Calculated properties

Task: estimate the r²SCAN result for an O atom (bonded to 2 In and 2 Ga; 3.28 Å from the defect) at an O vacancy (charge +2; the missing O was bonded to 3 Ga; nearest metals Ga at 1.9 Å, Ga at 1.9 Å, Ga at 2.0 Å, Ga at 3.5 Å and Ga at 3.6 Å) in a-In-Ga-O (cation ratio In:Ga = 1:5) (remark: not checked against measurements; a learned potential made the glass; without the cell's charged background, about 0.2 eV higher per unit of positive charge; with the core hole its sign may differ).
Answer: O 1s XPS binding energy shift (initial-state approximation) referenced to the mean of all O sites in the defect-free film -0.25 eV and initial-state O 1s core-level binding energy shift relative to the same atom in the defect-free structure -0.17 eV

Task: estimate the ωB97M-V//r²SCAN+rVV10 result for the reaction Zr(CH3COO)* + F* + CH3COOH(g) → Zr(CH3COO)2* + HF(g) at the added Zr atom (originally bonded to 6 F) on (100) surface of β-ZrF4 with one ZrF4 unit added (surface unit cell of 1.54 nm²) (remark: not checked against measurements).
Answer: ligand-uptake reaction energy -0.38 eV

Task: estimate the r²SCAN on HSE06 geometries result for the complex formed by substitutional Y on the Hf site and substitutional Y on the Hf site in hafnon (HfSiO4) (charge 0, spin 1, about C2h symmetry, nucleus: O with 1 Si at 1.59 Å, 1 Hf at 2.10 Å and 1 Y at 2.36 Å, 2.49 Å from the atom with the most spin, mean of 2 alike) (remark: in a test radical the isotropic part was over 25% off the all-electron value).
Answer: isotropic part of the ¹⁷O hyperfine tensor -0.93 MHz and ¹⁷O dipolar hyperfine coupling T (A∥ = a_iso + 2T) -2.66 MHz

Task: estimate the TASK result for interstitial O near the a-HfO2/a-InGaZn4O7 interface (on the a-HfO2 side, 0.1 Å from interface 2, bonds: 1 O at charge +2, 2 Hf and 1 In at charge -2) (remark: one site in one model; the glass itself may hold the carrier; the same calculation in HSE06 missed its lab check).
Answer: (+2/+1) charge transition level above the VBM of amorphous InGaZn4O7 0.42 eV

Task: estimate the r²SCAN+rVV10 result for a neutral B atom on Ga's site in GaP(110) clean surface (surface cell area 1.25 nm²) (remark: this method missed its lab check).
Answer: ΔE_seg from layer 6 to the surface layer, negative when the atom prefers the surface layer -0.16 eV, segregation energy, 6th atomic layer → 2nd atomic layer (negative = favourable) -0.12 eV, ΔE_seg from layer 6 to layer 3, negative when the atom prefers layer 3 -0.05 eV and layer-6-to-layer-4 segregation energy, negative values favour segregation -0.03 eV

Q: What does ωB97X-D3(BJ) give for gaseous Ti(OMe)4(AsH3)⁻ (doublet, in loosely held pieces, anion of: (arsine)tetramethoxotitanium)?
A: The ZPE correction is 5.114 eV.

Q: What does r²SCAN-D4//ωB97X-D3(BJ) give for the gas-phase dissociative ionization e⁻ + MoO(NMe2) → MoO + NMe2⁺ (rearranged) + 2 e⁻ (remark: not checked against measurements)?
A: The thermodynamic threshold (T = 0 K) is 9.49 eV.

Q: What does LAK on r²SCAN geometries give for an O atom (bonded to 4 Zn at 1.90 to 2.07 Å) in a-In-Zn-O (cation ratio In:Zn = 1:5) (melt-quench model no. 3, without defects) (remark: such values missed their lab check; a learned potential made the glass)?
A: The ¹⁷O quadrupole coupling C_Q (eQV_zz/h) is 1.45 MHz.

Task: estimate the ωB97M-V/SMD//B3LYP-D4 result for the cleavage of the Si–N bond of the silicon nitride cluster model SiF3-NHSi(OH)3 by H3PO4 in aqueous solution (with 3 extra explicit water molecules and 1 M etchant, via an associative route) (remark: this method missed its lab check).
Answer: ΔG of the reactant complex vs. separated reactants (25 °C) 21.3 kJ/mol, free energy of intermediate 1 (adduct) at 25 °C with respect to the separated reactants 2.0 kJ/mol, relative free energy of the second transition structure (H transfer) at 25 °C, with the sum of the isolated reactants set to zero 32.6 kJ/mol, ΔG(separated reactants → adduct Int2) at 25 °C -13.9 kJ/mol, free energy of the Si–O bond-forming transition state TS3 relative to the isolated reactants at 25 °C 6.3 kJ/mol and Gibbs energy of the third reaction intermediate (adduct) minus the summed Gibbs energies of the individual reactants at 25 °C -29.8 kJ/mol

Task: estimate the HSE result for diffusion of interstitial Ar in zinc-blende InP (path: the lowest for long-range travel, charge 0) (remark: a rival form or path lies close; the same calculation in r2SCAN missed its lab check).
Answer: migration volume (positive if pressure raises the barrier) 5.5 Å3, dE_m/dε for in-plane biaxial strain, (001) plane (ε > 0 in tension, min. over orientations) -44 meV/%, highest slope of migration energy vs. tensile biaxial strain in the (001) plane among hop orientations -11 meV/%, min. dE_m/dε over orientations (uniaxial stress ∥ [110], tensile ε > 0) -60 meV/% and max. dE_m/dε over orientations (uniaxial stress ∥ [110], tensile ε > 0) 28 meV/%

Task: estimate the transition-state theory on r²SCAN+rVV10 result for the reaction Si-Si + HBr → Si-Br + H-Si of one molecule with one Si-Si bond in a-SiOₓ (x = 1.75, Si40O70 model) (at one representative 2.38 Å bond, attacked Si coordinated to 3 O and 1 Si, leaving Si coordinated to 3 O and 1 Si at 107°, 108° and 118° to that bond) (remark: not checked against measurements; the glass is a bond-switching model; other bonds change too; no tunnelling or back reaction).
Answer: log10 prefactor (s⁻¹, incl. ZPE term, 25 °C) 12.9, decadic logarithm of the rate coefficient in s⁻¹ for a molecule in the site neighbouring the bond at 400 °C 2.3, decadic logarithm of the rate in s⁻¹, normalised per bond, with the dissolved molecules in equilibrium with 1 bar of gas at 400 °C -6.3, log10 prefactor (s⁻¹, incl. ZPE term, 400 °C) 12.7, decadic logarithm of the rate coefficient in s⁻¹ for a molecule in the site neighbouring the bond at 900 °C 6.7 and decadic logarithm of the rate in s⁻¹, normalised per bond, with the dissolved molecules in equilibrium with 1 bar of gas at 900 °C -1.3

Task: estimate the HSE06 on r²SCAN geometries result for F-43m GaAs with [Pb_Ga] = 1.4×10²¹ cm⁻³ (6.25% of Ga sites) (periodic neutral impurities, r2SCAN lattice of the undoped host, spin-orbit coupling neglected) (remark: not checked against measurements; unreliable, as the coarse k-mesh may polarize the carriers falsely; its carriers are neither clearly free nor bound).
Answer: minority-minus-majority spin splitting of the valence band maximum (VBM) 0.045 eV

Task: estimate the PBEsol on r²SCAN geometries result for substitutional Zn on the Ta site in TaN (space group P-62m) (most favorable crystallographically distinct site, rich conditions limited only by the pure elements or spontaneous vacancies, no other intermetallics or compounds included) (remark: not checked against measurements; may not be converged with the cell's size).
Answer: solution energy of Zn under Ta-rich conditions, relative to bulk Zn 3.04 eV and solution energy of Zn under N-rich conditions, relative to bulk Zn 0.35 eV

Task: estimate the HSE06 ΔSCF on r²SCAN geometries result for an In atom (with a share of the trapped electrons; neighbours O at 2.05, 2.15, 2.39 and 2.60 Å; nearest metal Zn at 2.55 Å; 3.89 Å from the defect) at an O vacancy holding one H (charge -1; as H on metal; the missing O was bonded to 3 In and 1 Zn; nearest metals In at 2.0 Å, Zn at 2.4 Å, In at 2.4 Å, In at 2.5 Å and Zn at 2.9 Å) in amorphous oxide with a metal composition of In:Ga:Zn = 2:1:3 (remark: not checked against measurements; a learned potential made the glass; metals trap two of the electrons, and in HSE06 such forms are almost never as stable as charge +1; includes a lasting rearrangement of the glass; without the cell's charged background, about 0.2 eV higher per unit of positive charge).
Answer: In 3d XPS binding energy shift vs. the mean over In atoms in the defect-free film -0.11 eV

Q: What does r²SCAN on HSE06 geometries give for substitutional W on the Hf site in ZrHfO4 (space group Pc) (polar orthorhombic phase, Hf and Zr in alternate (001) planes, charge 0, spin 1, about C1 symmetry, nucleus: O with 1 W at 2.09 Å, 2 Zr at 2.16 to 2.27 Å and 1 Hf at 2.23 Å, 2.09 Å from the atom with the most spin)?
A: The quadrupolar coupling constant χ of oxygen-17 is 1.54 MHz and the Voronoi atomic spin population ρ is 0.063 electrons.

Q: What does PBEsol on HSE06 geometries give for interstitial Ir in 4H-SiC (space group P63mc) (4H polytype, charge +2, spin 1/2, about Cs symmetry, nucleus: Si with 4 C at 1.77 to 2.05 Å and 1 Ir at 2.20 Å, 2.2 Å from the atom with the most spin, mean of 2 alike) (remark: this charge is never the stable one; sensitive to the k-mesh)?
A: The Voronoi atomic spin population ρ is 0.040 electrons.

Task: estimate the RPBE on rescaled rev-vdW-DF2 geometries result for substitutional Sn at the Si site 5.4 Å below the Sc-terminated ScSi(010) surface (unit-cell axes c < a < b) (remark: the same calculation in rev-vdW-DF2 missed its lab check on pure metals; run without spin, though it may be magnetic).
Answer: energy change on replacing one silicon atom with tin (source: solid α-tin, sink: solid silicon) 1.09 eV

Task: estimate the HSE result for N on O's site with added F near the interface of amorphous SiO2 on amorphous InGaZnO4 (1.3 Å into the amorphous InGaZnO4 from interface 1) (remark: one site in one model; its depth differs with its charge).
Answer: net spin magnetic moment in charge state +3 1 μB and largest atomic Hirshfeld spin population, on N, charge state +3 0.54 μB

Task: estimate the GGA-PBEsol result for the band of the bend of OH bonded to two Zr (the 2nd highest in wavenumber of 4 such; 3 modes per cell) at the reacting site after the step O-H* + HfCl4 → O-HfCl3* + HCl on hydroxylated monoclinic ZrO2(001), with 7.5 bridging OH per nm² (1.1 nm² cell) (remark: such values missed their lab check in r2SCAN+rVV10; the product may have lower forms).
Answer: intensity-weighted ⟨ν̃_harm⟩ 713 1/cm

Task: estimate the PBEsol on rescaled r²SCAN geometries result for cleavage on the (111) plane of HfC (space group Fm-3m) (cleavage between adjacent Hf and C planes spaced 1.34 Å apart) (remark: not checked against measurements; may be of another magnetic state; may depend on the slab's thickness).
Answer: ideal work of separation to form two surfaces relaxed with (1×1) periodicity 10.71 J/m²

Q: What does HISS give for the Ge dangling bond backed by Ge_2O, with added NH2, in the interface region of GeO2 on a Ge(001) substrate (z = 0.8 Å into Ge, with z = 0 at interface 1) (remark: one site in one model; the site was built around H, so may be tight; a lower structure may be missing; the passivant also bonds to other atoms; its depth differs with its charge; not checked against measurements)?
A: The energy of the passivation reaction with N2 and H2 molecules as atom reservoirs, Fermi level at the mid-gap of Ge, exothermic < 0 is -2.05 eV and the E(products) − E(reactants) for passivation by NH3 yielding 1/2 H2, with εF at germanium midgap is -0.82 eV.

Task: estimate the rev-vdW-DF2 result for the reaction Ni(acac)* → Ni* + acac* on Al-terminated NiAl(100) (acac: acetylacetonate) (remark: this method missed its lab check; the saddle is mainly another motion than the bond's breaking).
Answer: activation energy (Ea) relative to the adsorbed reactant state 0.23 eV

Q: What does PBE0-D3(BJ)//ωB97X-D3(BJ) give for the gas-phase abstraction Co(EtCp)2 + CH3 → Co(cyclo[C(CH2CH2)CHCHCHCH])(EtCp) + CH4 (remark: the same calculation in ωB97M-V missed its lab check on transition metals' reaction enthalpies; a species has a lower, rearranged form)?
A: The molar reaction enthalpy ΔrH at T = 298 K is -19.1 kJ/mol.

Task: estimate the PBE0-D3(BJ)/SMD//B3LYP-D4 with no outer waters result for the aqueous conversion of [WO3(C2H3NO2)]²⁻ (distorted trigonal bipyramidal, singlet, ligand bound by 1 O on N and 1 carbonyl O) to [WO3(C2H3NO2)(H2O)]²⁻ (octahedral, singlet, ligand bound by 1 O on N and 1 carbonyl O) (balanced by liquid water; ligand, in any protonation state: acetohydroxamate) (remark: not checked against measurements).
Answer: standard Gibbs free energy change at 25 °C 19.5 kJ/mol